- RuAl (ruthenium aluminide) (Pm-3m), random distribution of Rh on the Ru sublattice, 25.0 per 100 lattice sites, or 50% of the Ru sites: DFT (PBEsol) root mean square deviation (RMSD) of atomic positions from the lattice sites 0.03 angstrom, maximum principal strain across cells, referenced to the volume-matched perfect crystal, with an uncertainty of up to 2 percentage points 0.2 %
- AlSc<sub>2</sub> (P6<sub>3</sub>/mmc), random distribution of aluminum vacancies, 5.9 per 100 lattice sites, or 18% of the Al sites: DFT (PBEsol) (remark: many defects may have changed form on relaxing) root mean square deviation (RMSD) of atomic positions from the lattice sites 0.33 angstrom, maximum principal strain across cells, referenced to the volume-matched perfect crystal, with an uncertainty of up to 2 percentage points 1.6 %
- YAl<sub>3</sub> (P6<sub>3</sub>/mmc), random distribution of aluminum vacancies, 6.2 per 100 lattice sites, or 8% of the Al sites: DFT (PBEsol) root mean square deviation (RMSD) of atomic positions from the lattice sites 0.08 angstrom, maximum principal strain across cells, referenced to the volume-matched perfect crystal, with an uncertainty of up to 2 percentage points 1.0 %
- CoAl (cobalt aluminide) (Pm-3m), random distribution of aluminum vacancies, 6.1 per 100 lattice sites, or 12% of the Al sites, begun with parallel moments: DFT (PBEsol) (remark: not fully relaxed) root mean square deviation (RMSD) of atomic positions from the lattice sites 0.08 angstrom, maximum principal strain across cells, referenced to the volume-matched perfect crystal, with an uncertainty of up to 2 percentage points 0.2 %